Calculated properties

- AgCu$_{9}$ (010) surface (No. 12), d$_{slab}$ = 5.4 Å: EAM (force field) surface energy 1.3 J/m2
- Ta$_{2}$W$_{3}$Mo$_{4}$ (11-20) surface (No. 164), d$_{slab}$ = 4.5 Å: PET-OMat-S (machine-learned potential) surface energy 2.8 J/m2
- thortveitite-type scandium pyrogermanate (110) surface, d$_{slab}$ = 10.3 Å: SevenNet-l3i5 (machine-learned potential) surface energy 0.8 J/m2
- Pd2NiAu (P4/mmm), (110) surface, 5.9 Å film: GAM (remark: doubtful: it includes the strain energy of another functional's geometry) surface energy 1.2 J/m2
- TiV$_{2}$WN$_{2}$ (100) surface (No. 44), d$_{slab}$ = 7.9 Å: r2SCAN meta-GGA surface energy 2.2 J/m2
- MgPd$_{2}$ (001) surface (No. 62), d$_{slab}$ = 16.2 Å: rev-vdW-DF2 (remark: doubtful: it includes the strain energy of another functional's geometry) surface energy 1.6 J/m2
- CrGa$_{2}$Sb$_{2}$ (010) surface (No. 72), d$_{slab}$ = 11.7 Å: r2SCAN meta-GGA surface energy 0.4 J/m2
- dicobalt boride (Co$_{2}$B) (No. 140), (100) slab, d$_{slab}$ = 7.4 Å: HISS (remark: doubtful: it includes the strain energy of another functional's geometry) surface energy 1.8 J/m2